Relaxed structures from a DFT study of these cases:
- RuO4 adsorbed on a full inhibitor layer of butyltrihydroxysilane (bound by Si(nBu)(OH)3 → SiC4H11O3* + ½ H2; 5.1 per nm²) on bare Ru(0001)
- the reaction RuO4 → RuO3* + O* at a full inhibitor layer of butyltrihydroxysilane (bound by Si(nBu)(OH)3 → SiC4H11O3* + ½ H2; 5.1 per nm²) on bare Ru(0001)
- the reaction [C4H10O3Si]H* + RuO4 → [C4H10O3Si]ORuO2(OH)* at a full inhibitor layer of butyltrihydroxysilane (bound by Si(nBu)(OH)3 → SiC4H11O3* + ½ H2; 5.1 per nm²) on bare Ru(0001)
- RuO4 adsorbed on a full inhibitor layer of butyltrihydroxysilane (bound by Si(nBu)(OH)3 → SiC4H11O3* + ½ H2; 5.1 per nm²), less one molecule per cell, on bare Ru(0001)
- the reaction [C4H9O3Si]H* + RuO4 → [C4H9O3Si]RuO3(OH)* at a full inhibitor layer of butyltrihydroxysilane (bound by Si(nBu)(OH)3 → SiC4H11O3* + ½ H2; 5.1 per nm²), less one molecule per cell, on bare Ru(0001)
- the reaction RuO4 → RuO3* + O* at a full inhibitor layer of butyltrihydroxysilane (bound by Si(nBu)(OH)3 → SiC4H11O3* + ½ H2; 5.1 per nm²), less one molecule per cell, on bare Ru(0001)

They can include metastable forms and reference structures, such as a clean host or a free molecule. Learned potentials proposed many of the starting structures, and made any amorphous part.

A slab (C28H77O25Ru101Si7, net moment 0.7 μB), relaxed in r2SCAN+rVV10 with the first 50 atoms held:
238
Lattice="13.485 0 0 -6.7425 11.6784 0 0 0 27.5" pbc="T T F"
Ru 0 1.557 6
Ru 2.697 1.557 6
Ru 5.394 1.557 6
Ru 8.091 1.557 6
Ru 10.788 1.557 6
Ru -1.349 3.893 6
Ru 1.348 3.893 6
Ru 4.045 3.893 6
Ru 6.742 3.893 6
Ru 9.439 3.893 6
Ru -2.697 6.229 6
Ru 0 6.229 6
Ru 2.697 6.229 6
Ru 5.394 6.229 6
Ru 8.091 6.229 6
Ru -4.046 8.564 6
Ru -1.349 8.564 6
Ru 1.348 8.564 6
Ru 4.045 8.564 6
Ru 6.742 8.564 6
Ru -5.394 10.9 6
Ru -2.697 10.9 6
Ru 0 10.9 6
Ru 2.697 10.9 6
Ru 5.394 10.9 6
Ru 1.348 0.779 8.126
Ru 4.045 0.779 8.126
Ru 6.742 0.779 8.126
Ru 9.439 0.779 8.126
Ru 12.136 0.779 8.126
Ru 0 3.114 8.126
Ru 2.697 3.114 8.126
Ru 5.394 3.114 8.126
Ru 8.091 3.114 8.126
Ru 10.788 3.114 8.126
Ru -1.349 5.45 8.126
Ru 1.348 5.45 8.126
Ru 4.045 5.45 8.126
Ru 6.742 5.45 8.126
Ru 9.439 5.45 8.126
Ru -2.697 7.786 8.126
Ru 0 7.786 8.126
Ru 2.697 7.786 8.126
Ru 5.394 7.786 8.126
Ru 8.091 7.786 8.126
Ru -4.046 10.121 8.126
Ru -1.349 10.121 8.126
Ru 1.348 10.121 8.126
Ru 4.045 10.121 8.126
Ru 6.742 10.121 8.126
Ru 2.688 1.554 10.231
Ru 10.788 1.562 10.248
Ru 4.045 3.892 10.237
Ru 5.397 6.227 10.23
Ru 4.047 8.57 10.25
Ru 0.005 1.555 10.255
Ru 5.393 1.561 10.257
Ru 8.085 1.564 10.266
Ru -1.343 3.89 10.266
Ru 1.347 3.882 10.265
Ru 6.742 3.89 10.266
Ru 9.441 3.897 10.271
Ru -2.694 6.219 10.261
Ru -0.001 6.218 10.268
Ru 2.694 6.231 10.252
Ru 8.089 6.238 10.268
Ru -4.048 8.565 10.268
Ru -1.336 8.566 10.267
Ru 1.351 8.56 10.262
Ru 6.754 8.57 10.254
Ru -5.382 10.902 10.258
Ru -2.688 10.891 10.265
Ru 0.001 10.904 10.261
Ru 2.701 10.901 10.254
Ru 5.398 10.901 10.253
Ru 4.028 5.429 12.24
Ru 1.337 0.797 12.271
Ru 4.01 0.788 12.277
Ru 6.729 0.792 12.301
Ru 9.435 0.786 12.286
Ru 12.161 0.783 12.258
Ru 0.021 3.078 12.339
Ru 2.691 3.106 12.261
Ru 5.344 3.124 12.305
Ru 8.096 3.125 12.31
Ru 10.795 3.095 12.303
Ru -1.356 5.438 12.31
Ru 1.392 5.408 12.301
Ru 6.703 5.438 12.293
Ru 9.417 5.475 12.308
Ru -2.68 7.774 12.275
Ru 0.031 7.753 12.312
Ru 2.723 7.773 12.292
Ru 5.396 7.766 12.262
Ru 8.075 7.816 12.322
Ru -4.02 10.131 12.32
Ru -1.313 10.117 12.311
Ru 1.362 10.118 12.282
Ru 4.052 10.141 12.289
Ru 6.751 10.166 12.305
O 3.974 0.861 14.429
O 10.779 3.02 14.431
O -2.6 7.705 14.414
O 2.9 7.686 14.377
O 5.367 7.731 14.394
O -1.153 10.053 14.407
O 1.399 10.164 14.433
O 4.072 10.279 14.376
O 9.387 0.785 14.514
O 6.638 0.971 14.533
O 5.133 3.181 14.466
O 6.531 5.204 14.459
O -1.437 5.462 14.457
O 9.147 5.699 14.542
O 8.017 8.006 14.502
O 6.545 10.144 14.499
H 9.328 3.148 14.637
O -0.101 3.188 14.593
O 8.299 3.263 14.611
H 5.854 4.414 14.565
H -0.396 6.58 14.63
H 8.896 6.67 14.639
O 0.229 7.378 14.577
H 4.366 7.813 14.599
O -3.757 9.963 14.623
H 5.569 10.42 14.575
H 10.101 1.433 14.73
H 7.459 1.462 14.739
H 2.609 4.899 14.702
H -2.225 6.8 14.652
H -4.51 9.296 14.701
H 0.419 10.226 14.674
H 3.606 0.03 14.778
H 0.665 3.756 14.8
O 1.726 5.299 14.766
Si 5.242 1.708 15.099
Si -1.533 3.95 15.068
Si 6.612 8.575 15.067
Si -2.32 9.195 15.078
Si 2.756 10.877 15.063
Si 7.939 4.774 15.183
Si 1.724 6.953 15.161
H 2.903 1.753 16.713
C 5.053 1.505 16.923
C -1.663 3.965 16.91
H 5.704 5.575 16.851
C 6.443 8.581 16.908
C -2.168 9.022 16.911
C 2.758 10.783 16.901
C 7.794 4.992 17.012
C 1.845 7.226 16.984
H 5.107 0.421 17.102
H -2.819 6.97 17.118
H 1.599 8.282 17.145
H -1.115 8.798 17.129
H 0.674 10.185 17.058
H -1.065 1.899 17.183
H -2.494 4.62 17.205
H 8.27 5.954 17.24
H 5.393 8.377 17.151
H 3.237 9.836 17.181
H 10.68 2.164 17.286
H -0.763 4.439 17.313
H 2.898 7.126 17.28
H 7 7.723 17.3
H -4.109 8.139 17.317
H -5.571 10.135 17.276
H 6.257 10.694 17.327
H 3.406 11.57 17.308
H 7.705 0.205 17.383
C 3.699 2.043 17.412
H 3.719 3.14 17.401
H -2.359 9.994 17.384
H 5.882 1.923 17.504
H 5.953 3.969 17.496
H 8.385 4.237 17.545
C 6.342 4.991 17.527
H -0.077 6.398 17.524
C 1.371 10.881 17.545
C 11.652 2.589 17.561
C -3.054 7.951 17.554
C 6.908 9.86 17.618
H 1.272 5.31 17.806
C 0.96 6.36 17.882
H 1.179 1.792 18.537
O 8.474 2.129 18.623
H 4.038 5.854 18.747
H 3.301 0.462 18.809
C 3.319 1.56 18.807
C 6.176 5.535 18.942
H 6.467 6.59 18.957
C 1.411 10.597 19.04
C 11.746 2.667 19.081
C -2.875 7.882 19.067
C 6.913 9.722 19.141
C 1.963 2.101 19.235
H 1.85 9.606 19.204
H 1.975 3.195 19.254
H 10.147 5.773 19.299
C 0.983 6.794 19.344
H -1.806 7.778 19.286
H -0.641 9.932 19.285
H 12.48 0.665 19.418
H -0.794 3.15 19.351
C 4.746 5.385 19.439
H 0.568 7.805 19.414
H 5.189 8.417 19.431
H 7.626 8.939 19.426
H 4.797 10.138 19.407
H 10.72 0.808 19.494
H 4.096 1.855 19.518
H 10.951 3.324 19.452
H 4.482 4.33 19.531
H 8.767 6.831 19.542
H -3.178 8.841 19.504
H 2.091 11.307 19.518
H -0.414 11.661 19.539
H 6.86 5.03 19.625
H 7.293 10.652 19.577
C 11.658 1.306 19.747
C -3.643 6.739 19.709
H 2.022 6.869 19.682
C 5.542 9.407 19.73
C 0.042 10.679 19.697
H -0.82 5.718 19.907
H 1.678 1.756 20.231
Ru 8.015 2.475 20.247
O 6.306 2.563 20.315
H 0.674 4.865 20.286
C 0.208 5.853 20.255
H 4.611 5.846 20.419
O 8.694 3.975 20.703
H 11.703 1.38 20.834
H -3.483 6.696 20.787
H 5.57 9.425 20.82
H 0.107 10.522 20.775
O 8.587 1.245 21.277
H 0.166 6.231 21.277

A slab (C28H77O25Ru101Si7), relaxed in r2SCAN+rVV10 with the first 50 atoms held:
238
Lattice="13.485 0 0 -6.7425 11.6784 0 0 0 27.5" pbc="T T F"
Ru 0 1.557 6
Ru 2.697 1.557 6
Ru 5.394 1.557 6
Ru 8.091 1.557 6
Ru 10.788 1.557 6
Ru -1.349 3.893 6
Ru 1.348 3.893 6
Ru 4.045 3.893 6
Ru 6.742 3.893 6
Ru 9.439 3.893 6
Ru -2.697 6.229 6
Ru 0 6.229 6
Ru 2.697 6.229 6
Ru 5.394 6.229 6
Ru 8.091 6.229 6
Ru -4.046 8.564 6
Ru -1.349 8.564 6
Ru 1.348 8.564 6
Ru 4.045 8.564 6
Ru 6.742 8.564 6
Ru -5.394 10.9 6
Ru -2.697 10.9 6
Ru 0 10.9 6
Ru 2.697 10.9 6
Ru 5.394 10.9 6
Ru 1.348 0.779 8.126
Ru 4.045 0.779 8.126
Ru 6.742 0.779 8.126
Ru 9.439 0.779 8.126
Ru 12.136 0.779 8.126
Ru 0 3.114 8.126
Ru 2.697 3.114 8.126
Ru 5.394 3.114 8.126
Ru 8.091 3.114 8.126
Ru 10.788 3.114 8.126
Ru -1.349 5.45 8.126
Ru 1.348 5.45 8.126
Ru 4.045 5.45 8.126
Ru 6.742 5.45 8.126
Ru 9.439 5.45 8.126
Ru -2.697 7.786 8.126
Ru 0 7.786 8.126
Ru 2.697 7.786 8.126
Ru 5.394 7.786 8.126
Ru 8.091 7.786 8.126
Ru -4.046 10.121 8.126
Ru -1.349 10.121 8.126
Ru 1.348 10.121 8.126
Ru 4.045 10.121 8.126
Ru 6.742 10.121 8.126
Ru 0.012 1.554 10.237
Ru 5.404 1.563 10.243
Ru 6.75 3.887 10.248
Ru 2.689 6.242 10.242
Ru 5.393 6.237 10.225
Ru 4.044 8.575 10.25
Ru -5.387 10.882 10.215
Ru -2.692 10.885 10.242
Ru 2.685 1.579 10.256
Ru 8.087 1.565 10.273
Ru 10.793 1.557 10.26
Ru -1.346 3.892 10.268
Ru 1.352 3.902 10.255
Ru 4.026 3.888 10.257
Ru 9.438 3.897 10.275
Ru -2.706 6.223 10.255
Ru -0.008 6.236 10.253
Ru 8.092 6.236 10.257
Ru -4.043 8.556 10.259
Ru -1.336 8.559 10.262
Ru 1.346 8.573 10.261
Ru 6.741 8.561 10.255
Ru 0.007 10.915 10.266
Ru 2.701 10.904 10.262
Ru 5.396 10.907 10.255
Ru 4.047 0.744 12.237
Ru 4.041 5.462 12.248
Ru 1.403 0.711 12.298
Ru 6.713 0.833 12.344
Ru 9.437 0.796 12.293
Ru 12.208 0.818 12.32
Ru 5.354 3.149 12.266
Ru 8.101 3.135 12.33
Ru 10.798 3.124 12.311
Ru -1.383 5.446 12.312
Ru 1.334 5.507 12.278
Ru 6.709 5.457 12.254
Ru 9.415 5.478 12.315
Ru 0.04 7.745 12.31
Ru -2.675 7.767 12.279
Ru 2.699 7.778 12.288
Ru 5.374 7.776 12.274
Ru 8.07 7.803 12.309
Ru -4.023 10.103 12.295
Ru -1.313 10.103 12.288
Ru 1.352 10.136 12.297
Ru 6.743 10.138 12.295
Ru 4.045 10.155 12.301
Ru -0.077 3.055 12.359
Ru 2.758 3.08 12.464
O 1.227 4.02 13.525
O -0.499 1.8 13.989
O 4.122 0.486 14.305
O 5.183 3.411 14.302
O 5.286 7.719 14.337
O 6.541 5.353 14.357
O -2.561 7.689 14.423
O 2.899 7.753 14.423
O -1.222 10.053 14.412
O 6.509 10.07 14.447
O 4.032 10.278 14.394
H -1.946 11.438 14.443
O 9.411 0.836 14.462
O 6.375 1.213 14.509
O 2.945 2.529 14.507
O 8.236 3.258 14.495
H 5.811 4.581 14.467
O -1.463 5.502 14.485
O 0.443 7.113 14.516
O 7.973 7.941 14.466
O -3.866 9.845 14.47
O 1.381 10.231 14.477
Ru 1.301 1.415 14.583
O 10.782 3.158 14.574
O 9.136 5.67 14.562
H -0.261 6.388 14.637
H 8.861 6.635 14.649
H -2.141 6.777 14.639
H 3.974 7.773 14.551
H -4.59 9.137 14.579
H 5.549 10.374 14.554
H 10.119 1.46 14.722
H 7.091 1.855 14.699
H 9.767 3.277 14.667
H 0.425 10.343 14.728
Si 4.675 1.965 14.905
Si 6.538 8.49 15.015
Si -2.441 9.206 15.048
Si 7.873 4.715 15.081
H 2.489 4.767 15.073
Si 2.752 10.957 15.063
H 0.458 3.825 15.258
Si 1.849 6.97 15.395
Si -1.712 4.212 15.456
O 2.314 5.451 15.735
O 1.382 0.25 15.787
O -0.248 3.66 15.903
H 5.676 5.943 16.677
C 4.66 1.805 16.765
H 5.432 4.245 16.916
C 7.524 4.836 16.914
C 6.362 8.514 16.871
H 1.159 8.739 16.922
C -2.398 9.214 16.895
C 2.797 11.1 16.902
H 4.723 0.725 16.954
H 9.959 4.888 16.976
H 8.23 1.138 17.066
H 2.528 1.978 17.062
C -2.527 4.479 17.1
C 1.629 7.758 17.052
H 5.308 8.289 17.08
H 3.708 11.664 17.147
H 5.589 2.215 17.181
C 6.043 5.086 17.248
H -4.277 8.178 17.202
H -1.355 9.132 17.227
H -2.743 10.206 17.213
H 6.175 10.643 17.212
H 0.653 11.29 17.221
H 10.762 2.313 17.344
H 3.391 3.472 17.284
H 8.116 5.668 17.319
H -2.87 7.144 17.264
H 6.923 7.671 17.292
H -5.679 10.064 17.318
H 7.885 3.94 17.436
H 2.933 10.118 17.362
C 8.321 0.134 17.501
C 3.445 2.398 17.485
H 2.621 7.949 17.481
H -1.952 5.245 17.633
H -0.201 6.763 17.642
C -3.243 8.128 17.564
C 6.777 9.805 17.585
C 10.927 3.202 17.969
C 0.816 6.908 18.033
H -0.419 3.079 18.128
H 1.254 5.906 18.102
H 4.049 6.559 18.464
H 10.068 3.245 18.651
C 5.811 5.336 18.734
H 2.296 0.299 18.843
H 12.192 0.845 18.828
C -1.284 3.008 18.79
H 3.687 4.879 18.822
H 4.033 0.049 19.008
C 8.398 0.244 19.02
C 3.421 2.141 18.991
C 4.367 5.698 19.056
H 6.469 6.151 19.062
C -3.235 8.228 19.086
C 6.654 9.723 19.106
H 7.22 2.051 19.222
C 3.198 0.673 19.337
H 9.347 0.72 19.289
H 6.117 4.453 19.308
H 4.808 8.576 19.268
H 4.574 10.325 19.258
H 6.279 0.569 19.356
H 4.352 2.497 19.448
H 2.613 2.735 19.434
H 8.519 6.97 19.44
C 0.734 7.527 19.423
H -2.196 8.295 19.429
H 0.235 8.503 19.355
H -3.714 9.167 19.384
H 1.688 10.914 19.449
C 12.232 1.681 19.532
H -1.203 3.838 19.501
H -3.434 6.106 19.497
H 7.286 8.905 19.472
H 7.062 10.641 19.541
C 7.237 1.029 19.611
C 5.229 9.524 19.609
C -3.923 7.049 19.758
H 1.751 7.732 19.778
H -0.335 1.572 20.114
H 4.242 5.951 20.111
H -0.999 6.395 20.074
H 11.387 1.58 20.219
H 3.086 0.523 20.413
C 0.011 6.633 20.419
H 0.544 5.688 20.546
H 7.301 1.089 20.699
H 5.191 9.522 20.7
H -3.915 7.142 20.846
H -0.076 7.105 21.4

A slab (C28H77O25Ru101Si7, net moment 0.7 μB), relaxed in r2SCAN+rVV10 with the first 50 atoms held:
238
Lattice="13.485 0 0 -6.7425 11.6784 0 0 0 27.5" pbc="T T F"
Ru 0 1.557 6
Ru 2.697 1.557 6
Ru 5.394 1.557 6
Ru 8.091 1.557 6
Ru 10.788 1.557 6
Ru -1.349 3.893 6
Ru 1.348 3.893 6
Ru 4.045 3.893 6
Ru 6.742 3.893 6
Ru 9.439 3.893 6
Ru -2.697 6.229 6
Ru 0 6.229 6
Ru 2.697 6.229 6
Ru 5.394 6.229 6
Ru 8.091 6.229 6
Ru -4.046 8.564 6
Ru -1.349 8.564 6
Ru 1.348 8.564 6
Ru 4.045 8.564 6
Ru 6.742 8.564 6
Ru -5.394 10.9 6
Ru -2.697 10.9 6
Ru 0 10.9 6
Ru 2.697 10.9 6
Ru 5.394 10.9 6
Ru 1.348 0.779 8.126
Ru 4.045 0.779 8.126
Ru 6.742 0.779 8.126
Ru 9.439 0.779 8.126
Ru 12.136 0.779 8.126
Ru 0 3.114 8.126
Ru 2.697 3.114 8.126
Ru 5.394 3.114 8.126
Ru 8.091 3.114 8.126
Ru 10.788 3.114 8.126
Ru -1.349 5.45 8.126
Ru 1.348 5.45 8.126
Ru 4.045 5.45 8.126
Ru 6.742 5.45 8.126
Ru 9.439 5.45 8.126
Ru -2.697 7.786 8.126
Ru 0 7.786 8.126
Ru 2.697 7.786 8.126
Ru 5.394 7.786 8.126
Ru 8.091 7.786 8.126
Ru -4.046 10.121 8.126
Ru -1.349 10.121 8.126
Ru 1.348 10.121 8.126
Ru 4.045 10.121 8.126
Ru 6.742 10.121 8.126
Ru 0.006 1.556 10.232
Ru 5.403 1.563 10.243
Ru 1.351 3.903 10.247
Ru 6.75 3.887 10.249
Ru 2.69 6.242 10.239
Ru 5.394 6.236 10.225
Ru 4.043 8.575 10.25
Ru -5.387 10.88 10.222
Ru -2.691 10.886 10.242
Ru 2.687 1.58 10.253
Ru 8.086 1.566 10.273
Ru 10.793 1.556 10.261
Ru -1.345 3.892 10.269
Ru 4.026 3.888 10.257
Ru 9.438 3.897 10.275
Ru -2.706 6.222 10.256
Ru -0.008 6.236 10.252
Ru 8.092 6.236 10.258
Ru -4.042 8.556 10.26
Ru -1.336 8.558 10.263
Ru 1.346 8.573 10.262
Ru 6.741 8.562 10.255
Ru 0.007 10.914 10.267
Ru 2.699 10.904 10.263
Ru 5.393 10.906 10.254
Ru 4.043 0.745 12.238
Ru 4.04 5.462 12.248
Ru 1.396 0.714 12.269
Ru 6.713 0.833 12.344
Ru 9.438 0.797 12.292
Ru 12.212 0.817 12.317
Ru 5.352 3.149 12.267
Ru 8.101 3.135 12.331
Ru 10.8 3.123 12.311
Ru -1.379 5.448 12.313
Ru 1.336 5.497 12.268
Ru 6.71 5.456 12.256
Ru 9.416 5.477 12.316
Ru 0.042 7.743 12.313
Ru -2.676 7.766 12.28
Ru 2.697 7.775 12.289
Ru 5.372 7.773 12.275
Ru 8.069 7.802 12.31
Ru -4.025 10.105 12.296
Ru -1.315 10.102 12.289
Ru 1.351 10.136 12.299
Ru 6.741 10.138 12.296
Ru 4.044 10.154 12.301
Ru -0.07 3.054 12.366
Ru 2.753 3.078 12.468
O 1.231 4.032 13.535
O -0.495 1.779 13.987
O 4.12 0.486 14.306
O 5.182 3.411 14.302
O 5.281 7.716 14.336
O 6.542 5.353 14.359
O -2.569 7.691 14.425
O 2.888 7.763 14.425
O -1.228 10.055 14.412
O 6.509 10.066 14.446
O 4.034 10.279 14.393
H -1.948 11.437 14.443
O 9.416 0.84 14.46
O 6.374 1.212 14.509
O 2.944 2.531 14.517
O 8.237 3.256 14.495
H 5.811 4.581 14.468
O -1.456 5.507 14.487
O 0.41 7.179 14.535
O 7.97 7.938 14.465
O -3.872 9.846 14.466
O 1.384 10.237 14.481
Ru 1.307 1.418 14.617
O 10.786 3.16 14.573
O 9.137 5.668 14.564
H -0.273 6.434 14.642
H -2.146 6.781 14.642
H 3.958 7.776 14.555
H -4.595 9.137 14.576
H 5.549 10.373 14.555
H 10.124 1.465 14.718
H 7.089 1.855 14.698
H 9.774 3.279 14.667
H 8.862 6.633 14.65
H 0.431 10.357 14.734
Si 4.673 1.965 14.906
Si 6.535 8.485 15.013
Si -2.447 9.209 15.048
Si 7.874 4.713 15.082
H 2.449 4.816 15.068
Si 2.758 10.963 15.064
H 0.467 3.868 15.262
Si 1.82 7.013 15.404
Si -1.705 4.214 15.453
O 2.254 5.483 15.742
O 1.38 0.23 15.794
O -0.242 3.647 15.888
H 5.677 5.937 16.676
C 4.661 1.804 16.767
H 5.435 4.24 16.924
C 7.527 4.831 16.916
C 6.359 8.506 16.869
H 1.156 8.786 16.941
C -2.416 9.228 16.895
C 2.812 11.112 16.902
H 4.72 0.724 16.955
H 9.962 4.872 16.98
H 10.46 0.01 17.138
H 8.229 1.137 17.068
H 2.529 1.985 17.071
C -2.517 4.478 17.098
C 1.619 7.8 17.064
H 5.304 8.286 17.079
H 5.592 2.21 17.181
H -4.276 8.157 17.199
H -1.374 9.172 17.238
H -2.786 10.215 17.202
H 6.192 10.637 17.214
H 0.668 11.282 17.233
H 10.848 2.305 17.332
H 3.399 3.475 17.287
C 6.046 5.082 17.251
H 8.12 5.662 17.322
H -2.85 7.151 17.272
H 6.917 7.66 17.287
H -5.669 10.04 17.328
H 7.887 3.935 17.436
H 2.963 10.135 17.367
C 8.332 0.136 17.506
C 3.45 2.401 17.49
H 2.615 7.979 17.489
H -1.95 5.253 17.627
C -3.242 8.129 17.566
C 6.782 9.792 17.588
H -0.218 6.819 17.661
C 10.965 3.198 17.963
C 0.804 6.952 18.046
H 1.232 5.946 18.107
H -0.382 3.204 18.168
H 4.057 6.571 18.458
H 10.091 3.204 18.627
H 12.36 0.891 18.746
C 5.813 5.34 18.735
C -1.255 3.049 18.807
H 3.686 4.893 18.817
H 2.296 0.309 18.861
H 4.033 0.052 19.011
C 8.416 0.251 19.023
C 3.43 2.148 18.996
C 4.37 5.709 19.053
H 6.473 6.153 19.062
C -3.243 8.236 19.087
C 6.65 9.707 19.109
H 7.218 2.044 19.229
H 4.759 8.631 19.242
C 3.205 0.681 19.346
H 9.361 0.74 19.287
H 6.114 4.458 19.314
H 4.597 10.389 19.268
H 6.295 0.552 19.366
H 4.365 2.501 19.449
H 2.626 2.745 19.441
H 8.528 6.956 19.442
C 0.737 7.564 19.44
H -2.207 8.321 19.435
H 0.242 8.542 19.384
H -3.738 9.17 19.379
C 12.332 1.694 19.489
H -3.414 6.113 19.505
H 7.254 8.867 19.473
H 1.721 10.922 19.455
C 7.248 1.023 19.619
H -1.242 3.85 19.556
C 5.217 9.554 19.604
H 7.086 10.609 19.55
C -3.917 7.05 19.761
H 1.759 7.762 19.786
H -0.242 1.616 20.088
H 4.242 5.963 20.107
H -0.993 6.434 20.102
H 11.482 1.506 20.151
H 3.1 0.533 20.423
C 0.021 6.665 20.438
H 0.551 5.716 20.551
H 7.315 1.083 20.707
H 5.176 9.53 20.694
H -3.912 7.146 20.849
H -0.053 7.129 21.423
